Crystal	Symmetry	Case	Method	Remark	D(E) averaged from about 0.4 eV below to about 0.4 eV above E$_{F}$ [states/eV per atom]
Sc3PtNi2	P4/mmm	Lu substituting for Sc (8-fold site), 1 in 12	mBEEF	-	0.619
H$_{2}$I$_{3}$	Fdd2, #43	Te$_\text{I}$ (site 1 of 2), 1 out of 18	optPBE-vdW	doubtful	0.236